Calculated properties

PBEsol+DMFT run on GaCoLuO4 in Cm finished: calculated E_gap = 2.46 eV
HSE06 run on Al7N2P5 in I-4m2, using the Ga7N2P5 cell parameters finished: calculated E_gap = 1.70 eV